Within r2SCAN meta-GGA, I diffusing interstitially in TaN [P-62m] (kick-out ground state (I substituting for N, the N ejected), highest-energy transition state for diffusion along [001], 6 Ta and 8 N neighbours of I, Ta atoms pushed off their sites) is found to have a Bader charge of I of -0.26 e and a Bader volume of I of 19.8 Å³.
Within r2SCAN meta-GGA, I_i in Mo [Im-3m] (ground-state configuration, I in 9-fold Mo coordination, matrix Mo forced out of lattice positions) is found to have a Bader charge of I of -0.60 e and a Bader volume of I of 18.6 Å³.
I trapped at a vacancy of Ir in IrO2 [P42/mnm] (I next to 6 O) was studied in r2SCAN meta-GGA, where its Bader charge of I equals 2.60 e and its Bader volume of I equals 12.6 Å³.
An I atom (in H2ISi; bonded to Si) of reacted SiH2I2 (split into H2ISi (on O) and I (on In)) on bare bixbyite In2O3(111) (coverage 0.56 per nm²) was studied in r2SCAN on r2SCAN+rVV10 geometries (remark: other products may be lower), where its Bader charge of I (ground state) equals -0.57 e, its Bader charge of I (with the core hole, counting its charge) equals 0.09 e and its adsorbate's gain of Bader electrons with the core hole (which overstates the charge transfer) equals 0.20.